With PBEsol, we obtain for MgZnO₂ (space group #26) (uniaxial strain ∥ [100]: +1%) (remark: without LO-TO splitting) a top optical phonon of 544 cm⁻¹.